hexagonal TiRe4OsN2(10-11) in P-6m2, no. 187
functional: r²SCAN
surface energy per unit area: 3.46 J/m^2

cubic KAcTe2 in Fm-3m, no. 225
functional: r2SCAN+rVV10
cell volume per atom: 33.9 Å³/atom